First-principles data

formula, system, functional, remark, "E_c (intrinsic, max. path slope, forward) [MV/cm]", "E_c,int from the path's maximum slope, backward direction [MV/cm]"
polar orthorhombic (Pca21) ZrO2 with Ce on 12.5% of the cation sites, "-2% biaxially strained (001) film, disorder represented by a single Zr28Ce4O64 SQS, concerted polarization flip via Pbcm as the oxygens pass between cations from one side of their plane to the other", DFT (r2SCAN), the same calculation in r2SCAN+rVV10 missed its lab check; real films switch at far lower fields, 13.8, 13.5
"V- and N-doped o-ZrO2 (Pca2₁), V on 12.5% of cation sites and N on 6.25% of anion sites", "stress-free, single Zr28V4O60N4 special quasirandom structure, collective polarization reversal through the nonpolar tetragonal intermediate", DFT (PBEsol), the same calculation in r2SCAN+rVV10 missed its lab check; the polar phase is strongly distorted; a more distorted form of the stress-free polar phase is lower; real films switch at far lower fields, 19.4, 13.7